Calculated properties

[r2SCAN with HSE06 band edges] bismuth rhodium sulfide BiRhS (P213), P_S center, under the most favorable growth conditions for the defect: formation energy with Fermi level in mid gap = 1.00 eV
[r2SCAN with HSE06 band edges] Sr2CaMoO6 (P21/c), interstitial H, in the growth that favours it most (remark: further charges may be stable): formation energy with Fermi level in mid gap = -0.25 eV